Computed values

At the r2SCAN meta-GGA level, Mn9Nb2Ta (R-3m) shows a Ta-5d N(EF) per eV per Ta atom of 1.05, a Nb-4d N(EF) per eV per Nb atom of 0.63 and a Mn-3d N(EF) per eV per Mn atom of 0.64.
At the r2SCAN meta-GGA level, YPtGa6 (P4/mmm) shows an Y-4d N(EF) per eV per Y atom of 0.36, a Pt-5d N(EF) per eV per Pt atom of 0.091, a Ga-4s N(EF) per eV per Ga atom of 0.065 and a Ga-4p N(EF) per eV per Ga atom of 0.19.
At the r2SCAN meta-GGA level, Al4Rh3 (R-3m) shows a Rh-4d N(EF) per eV per Rh atom of 0.52 and an Al-3p N(EF) per eV per Al atom of 0.33.
At the r2SCAN meta-GGA level, C5Ni2Yb4 (Pmm2) shows an Yb-5d N(EF) per eV per Yb atom of 0.22, an Yb-4f N(EF) per eV per Yb atom of 3.66, a Ni-3d N(EF) per eV per Ni atom of 0.26 and a C-2p N(EF) per eV per C atom of 0.20.
At the r2SCAN meta-GGA level, GaLa6Zn2 (Fmmm) shows a La-5d N(EF) per eV per La atom of 0.70, a La-4f N(EF) per eV per La atom of 0.10, a Zn-3d N(EF) per eV per Zn atom of 0.010, a Ga-4s N(EF) per eV per Ga atom of 0.027 and a Ga-4p N(EF) per eV per Ga atom of 0.40.
At the r2SCAN meta-GGA level, Mo5Ta2Ti5 (C2/m) shows a Ti-3d N(EF) per eV per Ti atom of 1.29, a Ta-5d N(EF) per eV per Ta atom of 1.05 and a Mo-4d N(EF) per eV per Mo atom of 0.79.
At the r2SCAN meta-GGA level, Ga4Mg4Sr3 (Immm) shows a Sr-4d N(EF) per eV per Sr atom of 0.52, a Ga-4s N(EF) per eV per Ga atom of 0.023 and a Ga-4p N(EF) per eV per Ga atom of 0.76.
At the r2SCAN meta-GGA level, AgBaCuGe2 (I-4m2) shows a Ba-5d N(EF) per eV per Ba atom of 0.37, a Cu-3d N(EF) per eV per Cu atom of 0.14, an Ag-4d N(EF) per eV per Ag atom of 0.083, a Ge-4s N(EF) per eV per Ge atom of 0.038 and a Ge-4p N(EF) per eV per Ge atom of 0.50.
At the r2SCAN meta-GGA level, Ga2LaPt3 (P6/mmm) shows a La-5d N(EF) per eV per La atom of 0.44, a La-4f N(EF) per eV per La atom of 0.069, a Pt-5d N(EF) per eV per Pt atom of 0.18, a Ga-4s N(EF) per eV per Ga atom of 0.032 and a Ga-4p N(EF) per eV per Ga atom of 0.21.
According to r2SCAN meta-GGA, Ag4AlGa (P-1) has an Ag-4d N(EF) per eV per Ag atom of 0.045, a Ga-4s N(EF) per eV per Ga atom of 0.096, a Ga-4p N(EF) per eV per Ga atom of 0.36 and an Al-3p N(EF) per eV per Al atom of 0.38.
At the r2SCAN meta-GGA level, Ca2RhCuSn4 (Amm2) shows a Ca-3d N(EF) per eV per Ca atom of 0.28, a Rh-4d N(EF) per eV per Rh atom of 0.35, a Cu-3d N(EF) per eV per Cu atom of 0.098, a Sn-5s N(EF) per eV per Sn atom of 0.063 and a Sn-5p N(EF) per eV per Sn atom of 0.31.
According to r2SCAN+rVV10, BaBiSn2 (Cmcm) has a Ba-5d N(EF) per eV per Ba atom of 0.17, a Sn-5s N(EF) per eV per Sn atom of 0.048, a Sn-5p N(EF) per eV per Sn atom of 0.31, a Bi-6s N(EF) per eV per Bi atom of 0.032 and a Bi-6p N(EF) per eV per Bi atom of 0.32.
At the r2SCAN meta-GGA level, Fe2Zr5 (C2/c) shows a Zr-4d N(EF) per eV per Zr atom of 0.91 and a Fe-3d N(EF) per eV per Fe atom of 0.78.
At the r2SCAN meta-GGA level, AgCuSn2Sr (I-4m2) shows a Sr-4d N(EF) per eV per Sr atom of 0.29, a Cu-3d N(EF) per eV per Cu atom of 0.11, an Ag-4d N(EF) per eV per Ag atom of 0.066, a Sn-5s N(EF) per eV per Sn atom of 0.043 and a Sn-5p N(EF) per eV per Sn atom of 0.44.
According to r2SCAN meta-GGA, Al3Sc5 (I4/mmm) has a Sc-3d N(EF) per eV per Sc atom of 0.64 and an Al-3p N(EF) per eV per Al atom of 0.17.
According to r2SCAN meta-GGA, HfIrRhTi (F-43m) has a Hf-5d N(EF) per eV per Hf atom of 0.60, a Ti-3d N(EF) per eV per Ti atom of 1.53, a Rh-4d N(EF) per eV per Rh atom of 1.00 and an Ir-5d N(EF) per eV per Ir atom of 0.57.
At the r2SCAN meta-GGA level, PdPt2V (I4/mmm) shows a V-3d N(EF) per eV per V atom of 1.28, a Pd-4d N(EF) per eV per Pd atom of 0.38 and a Pt-5d N(EF) per eV per Pt atom of 0.39.
At the r2SCAN+U+rVV10 level, AgBr9K3Mn2 (P-3m1) shows an Ag-4d N(EF) per eV per Ag atom of 0.32, a Mn-3d N(EF) per eV per Mn atom of 0.12 and a Br-4p N(EF) per eV per Br atom of 0.14.
At the r2SCAN meta-GGA level, P2Pd4SnSr (P4/mmm) shows a Sr-4d N(EF) per eV per Sr atom of 0.24, a Pd-4d N(EF) per eV per Pd atom of 0.31, a Sn-5s N(EF) per eV per Sn atom of 0.042, a Sn-5p N(EF) per eV per Sn atom of 0.64 and a P-3p N(EF) per eV per P atom of 0.29.
According to r2SCAN meta-GGA, Ni4PdTa (F-43m) has a Ta-5d N(EF) per eV per Ta atom of 0.31, a Ni-3d N(EF) per eV per Ni atom of 0.60 and a Pd-4d N(EF) per eV per Pd atom of 0.13.
At the r2SCAN meta-GGA level, GeSc6Sn2 (P-62m) shows a Sc-3d N(EF) per eV per Sc atom of 0.50, a Sn-5s N(EF) per eV per Sn atom of 0.002, a Sn-5p N(EF) per eV per Sn atom of 0.12, a Ge-4s N(EF) per eV per Ge atom of 0.012 and a Ge-4p N(EF) per eV per Ge atom of 0.049.
According to r2SCAN meta-GGA, Au4In2Sr3 (C2/m) has a Sr-4d N(EF) per eV per Sr atom of 0.54, an Au-5d N(EF) per eV per Au atom of 0.072, an In-5s N(EF) per eV per In atom of 0.062 and an In-5p N(EF) per eV per In atom of 1.02.
At the r2SCAN meta-GGA level, CN4Sc5 (I4/m) shows a Sc-3d N(EF) per eV per Sc atom of 0.13, a C-2p N(EF) per eV per C atom of 1.26 and a N-2p N(EF) per eV per N atom of 0.20.
At the r2SCAN meta-GGA level, Rh3Sb2Sc (C2/m) shows a Sc-3d N(EF) per eV per Sc atom of 0.46, a Rh-4d N(EF) per eV per Rh atom of 0.54, a Sb-5s N(EF) per eV per Sb atom of 0.031 and a Sb-5p N(EF) per eV per Sb atom of 0.23.